Relaxed structures from a DFT study of the gas-phase protolysis GaClF2 + HCl → GaCl2F + HF

They can include metastable forms and fragments. Learned potentials proposed many of the starting structures.

The products' complex (2 Cl, 2 F, 1 Ga and 1 H atoms, singlet), relaxed in ωB97X-D3(BJ):
6
pbc="F F F"
Ga 0.025 0.693 -0.052
Cl 1.256 1.437 1.49
F 0.565 -1.42 -0.09
F 0.421 1.03 -1.714
Cl -1.988 0.08 0.341
H -0.28 -1.821 0.025

The reactants' complex (2 Cl, 2 F, 1 Ga and 1 H atoms, singlet), relaxed in ωB97X-D3(BJ):
6
pbc="F F F"
Ga -0.253 0.517 -0.483
Cl 0.143 2.452 0.258
F 1.043 -0.416 -1.223
F -1.871 0.051 -0.934
Cl 0.024 -0.994 1.543
H 0.913 -1.611 0.839
